With transition-state theory on r2SCAN+rVV10, we obtain for dimethylbis(methylcyclopentadienyl)hafnium adsorbed on a full inhibitor layer of aniline (bound by aniline → C6H6N* + ½ H2; 1.9 per nm²) on clean Ru(0001) (1.57 nm² cell) (remark: not checked against measurements; with estimated vibrations) an Arrhenius activation energy for molecular desorption (250 °C) of 0.93 eV, a log10 of the prefactor of molecular desorption in s⁻¹ at 250 °C of 18.4, a log10(k$_{des}$/s⁻¹) for molecular desorption at 150 °C of 7.3, a log10(k$_{des}$/s⁻¹) for molecular desorption at 250 °C of 9.5 and a log10(k$_{des}$/s⁻¹) for molecular desorption at 350 °C of 10.9.
With HSE06-D3(BJ)//r2SCAN+rVV10, we obtain for the reaction O-H* + ZrCp(NMe2)3 → O-Zr(C5H5)(NMe2)2* + HNMe2 (ZrCp(NMe2)3 = (cyclopentadienyl)tris(dimethylamido)zirconium) at a full inhibitor layer of butanethiol (bound by BuSH + OH* → C4H9S* + H2O; 3.3 per nm²), less one molecule per cell, on amorphous HfO2 with 6.7 OH per nm² (1.19 nm² cell) (remark: not checked against measurements; an unconfirmed saddle; one patch of a glass that a learned potential made) a transition-state energy referenced to the reactants at infinite separation of -0.62 eV and a barrier height measured from the adsorbed state of 0.46 eV.
With transition-state theory on rev-vdW-DF2//r2SCAN+rVV10, we obtain for the reaction [C4H9S]* + MoO2Br2 → Br* + [C4H9S]MoO2Br* at a full inhibitor layer of butanethiol (bound by BuSH → C4H9S* + ½ H2; 5.6 per nm²), less one molecule per cell, on bare (100) face of TiN (1.78 nm² cell, gas at 10 Pa) (remark: not checked against measurements; a higher saddle may lie on the way; from a constrained structure, not a true saddle; in the adsorbed product the ligand only bridges to the surface; other bonds change too; the reference layer relaxed to a lower form; the top is only an upper limit; the top may be a constrained point on the way into the layer; the top of the way in, as none of the reaction's own was located; with estimated vibrations) a base-10 logarithm of the reverse rate coefficient in s⁻¹ at 400 °C of -1.3.
With optB88-vdW//r2SCAN+rVV10, we obtain for the reaction O-H* + Cu(dmap)2 → O-Cu(dmap)* + Hdmap (Cu(dmap)2 = bis(1-dimethylamino-2-propoxo)copper) on methylated amorphous SiO$_2$ with 2.8 Si-CH$_3$/nm² and 1.4 OH/nm² (model of SiOCH) (1.45 nm² cell) (remark: not checked against measurements; one patch of a glass that a learned potential made; the slab may have a lower form) a ΔE$_{rxn}$ (separated reactants → adsorbed products) of -1.37 eV, an overall reaction energy, separated reactants to separated products of -0.16 eV and a ΔE$_{des}$ (gaseous product) of 1.20 eV.
With transition-state theory on optB88-vdW//r2SCAN+rVV10, we obtain for the reaction Mo(NMe2)4 → C8H23MoN4* + H* (by C-H scission; Mo(NMe2)4 = tetrakis(dimethylamido)molybdenum) at a full inhibitor layer of butanethiol (bound by BuSH → C4H9S* + ½ H2; 6.1 per nm²) on clean W(110) (1.48 nm² cell, gas at 10 Pa) (remark: not checked against measurements; from a constrained structure, not a true saddle; with estimated vibrations) an E$_a$(from adsorbed state, 250 °C) in the Arrhenius rate law of 7.49 eV, a log10(k/s⁻¹) from the adsorbed state at 250 °C of -63.5 and a base-10 logarithm of the reactive sticking coefficient, 250 °C of -77.3.
Calculations on the reaction [C4H9S]* + Ru(EtCp)(NC4H4) → EtCp* + [C4H9S]Ru(NC4H4) (Ru(EtCp)(NC4H4) = (ethylcyclopentadienyl)(pyrrolyl)ruthenium) at a full inhibitor layer of butanethiol (bound by BuSH → C4H9S* + ½ H2; 6.1 per nm²), less one molecule per cell, on clean Cu(111) (1.48 nm² cell) with r2SCAN+rVV10 (remark: an inhibitor lifts off the surface, over an unknown barrier; an unconfirmed saddle; includes a rearrangement of the surface) yield a d$_{TS}$(Ru–S), reacting atoms of 2.41 angstrom, a minimum reacting Ru-C separation at the transition state among 5 of 2.23 angstrom, a d(Ru–C)_TS, longest of 5 reacting pairs of 2.79 angstrom and a d$_{TS}$(C–Cu), reacting atoms of 2.72 angstrom.
With r2SCAN+rVV10, we obtain for tricarbonyl(trimethylenemethane)ruthenium adsorbed on a full inhibitor layer of butanethiol (bound by BuSH → C4H9S* + ½ H2; 5.0 per nm²) on 0.50 ML O/Mo(110) in the (2×1) phase (3-fold hollow sites) (1.82 nm² cell) (remark: not checked against measurements) a molecular adsorption energy (negative if bound) of -0.56 eV.